Computed values

We ran GGA-PBEsol on N substituting for O (next to 2 Ti and 1 V) in WTi2VO8 (Cmmm) (1 in 16) (remark: not the ground state) and found that its DOS within ~0.4 eV of E_F is 0.442 states/eV per atom, its degree of spin polarisation around E_F is 47.85 %, its net spin magnetic moment per cell is 4.659 μ_B and its highest spin magnetic moment among all atomic sites is 1.477 μ_B. We ran r²SCAN on a (101̄0) thin film of Sc₃Pt₂Ga₃ (about 12 Å thick (on the ordered crystal's own axes), with Ir for the outermost Pt) and found that its work function is 3.45 eV. When CrCo3 (Pm-3m) is calculated with PET-OMat-S (machine-learned potential), the atomic volume is 10.7 Å³/atom. When hexagonal Y₂RuFe₃ (P6₃/mmc) is calculated with GGA-PBEsol, the net spin moment is 0.78 μB/atom. We ran SCAN+rVV10 on the (010) surface of Y2PdAuAl4 (Amm2) (4.3 Å film) and found that its work function is 4.10 eV. We ran DFT-LDA on the cubic ScTiIrNi(110) surface (F4̄3m) (10.9 Å film) and found that its work function is 3.61 eV. We ran r²SCAN on a vanadium-for-Zr substitution in zircon-type ZrSiO₄ (1 in 8) and found that its net spin magnetic moment per cell is 1 μ_B and its highest spin magnetic moment among all atomic sites is 0.971 μ_B. We ran r²SCAN on the Ti_In defect (next to 3 As and 1 P) in monoclinic In₄Ga₂PAs₅ (C2) (1 in 12) and found that its lattice parameter a is 5.882 Å, its b is 17.92 Å, its unit cell dimension c is 5.884 Å, its average distance from the dopant site to its 4 nearest neighbors is 2.512 Å and its relative change in volume per atom is -0.659 %. When the La_K defect in hexagonal KAg₂ (P6₃/mmc) (1 in 12) is calculated with HSE (remark: doubtful), the substitution energy is -0.56 eV. When Ta3MoAsP3 (Amm2) is calculated with r²SCAN, the DOS within ~0.4 eV of E_F is 0.318 states/eV per atom. When Pd substituting for Cu in MgCu2SiS4 (Pmn21) (1 in 8) is calculated with r2SCAN+rVV10, the net spin magnetic moment per cell is 1 μ_B and the highest spin magnetic moment among all atomic sites is 0.420 μ_B. When orthorhombic gadolinium fluoride is calculated with r²SCAN, the highest spin magnetic moment among all atomic sites is 6.942 μ_B. We ran GGA-PBEsol on the Re_Mn defect in cubic ScHfMn₄ (F4̄3m) (1 in 16) and found that its lattice parameter a is 6.901 Å, its average distance from the dopant site to its 6 nearest neighbors is 2.481 Å and its relative change in volume per atom is 1.767 %. We ran mBEEF on the Mgᵢ⁰ defect in cubic MgPtSn (F4̄3m) (24-atom cell, from the pure elements) (remark: doubtful: it includes the strain energy of another functional's geometry) and found that its defect formation energy is -0.38 eV. We ran DFT-LDA on the Br_C defect (site 5 of 5) in trigonal silicon carbide (SiC) (P3m1) (1 in 20) (remark: doubtful: it includes the strain energy of another functional's geometry) and found that its substitution energy is 4.93 eV. When the orthorhombic Co₄Pd₃(010) surface (Immm) (8.8 Å film) is calculated with GGA-PBEsol, the average nearest-neighbor distance is 2.458 Å, the separation of the film's two opposite outermost atomic planes is 7.421 Å and the minimum nearest-neighbour distance is 2.321 Å. We ran GGA-PBEsol on orthorhombic SrMgPtGa₂ (Imm2) and found that its lowest zone-centre optic mode frequency (negative when imaginary) is 74.13 cm-1. We ran r2SCAN+D3(BJ) on a two-dimensional structure of monoclinic ZrNb₂Te₆ (C2/m) (2 layers) (remark: doubtful: the reference from which the result counts may be unsound) and found that its energy of cleavage is 0.33 J m-2. When the Oᵢ⁰ defect in rhombohedral TiW (R3) (32-atom cell, W-rich) is calculated with HSE (remark: doubtful: it includes the strain energy of another functional's geometry), the defect formation energy is -2.76 eV. We ran HSE on monoclinic CsKLi₂Cd₂O₄ (Cm) and found that its mean nearest-neighbour (NN) distance of cesium for a coordination number of 15 is 3.331 Å and its mean nearest-neighbour (NN) distance of potassium for a coordination number of 15 is 3.247 Å. We ran MACE-MPA-0 (machine-learned potential) on tetragonal Ti₄PdS₈ (I4̄m2) and found that its lowest zone-centre optic mode frequency (negative when imaginary) is 33.35 cm-1. When the Co_Rh⁰ defect in tetragonal RhCo₂Ni₉ (P4/mmm) (48-atom cell, from the pure elements) is calculated with r²SCAN, the defect formation energy is -0.01 eV. We ran r²SCAN on the monoclinic Cs₂BaI₄(010) surface (C2/m) (7.6 Å film) and found that its EA is 1.96 eV. When the (100) surface of WCoPt2 (I4/mmm) (5.7 Å film) is calculated with r2SCAN+rVV10 (remark: doubtful: it includes the strain energy of another functional's geometry), the surface energy γ is 2.89 J m-2. When cubic RhAl₂ (Fm3̄m) is calculated with GGA-PBEsol, the bulk modulus B is 134 GPa. We ran GGA-PBEsol on the Sb_Si defect (site 1 of 3) in tetragonal Y₂PtNi₃Si₄ (P4̄m2) (1 in 16) and found that its DOS within ~0.4 eV of E_F is 0.468 states/eV per atom. When the Cd_Al defect in rhombohedral InAlSb₂ (R3m) (under -1% of biaxial strain in the (0001) plane ({111} on the underlying cubic axes), 14.3% Cd) is calculated with GGA-PBEsol, the lattice parameter a is 4.440 Å, the unit cell dimension c is 22.20 Å, the average distance from the dopant site to its 4 nearest neighbors is 2.770 Å and the relative change in volume per atom is 0.489 %. When the Pb_Cr defect (site 1 of 2) in rhombohedral MnCr₂GeTe₆ (R3) (1 in 6) is calculated with r²SCAN, the DOS within ~0.4 eV of E_F is 0.351 states/eV per atom, the degree of spin polarisation around E_F is 50.47 %, the net spin magnetic moment per cell is 23.91 μ_B and the highest spin magnetic moment among all atomic sites is 3.743 μ_B. When monoclinic Sn₂Si₅GeC₂ (Cm) is calculated with PET-OMAD-S (machine-learned potential), the bulk modulus B is 86 GPa. When a neutral Ag vacancy in L11 PdAg (R-3m) (32-atom cell) is calculated with SG4, the DOS within ~0.4 eV of E_F is 0.565 states/eV per atom. We ran CAM-B3LYP on the Zr_Zn defect in orthorhombic copper zinc silicon sulfide (1 in 4) and found that its calculated gap between the highest occupied and lowest unoccupied levels is 3.206 eV. When AgGaP2Se5S (P1) is calculated with HSE06+D3, the onset of the high-absorption region (α ≥ 10/μm) is 3.145 eV, the optical reflectivity at a wavelength of 589 nm is 24.84 %, the refractive index n (λ = 589 nm) is 2.986, the Im(ñ) at 589 nm is 0.049, the refractive index n (λ = 193 nm) is 2.424 and the Im(ñ) at 193 nm is 1.860.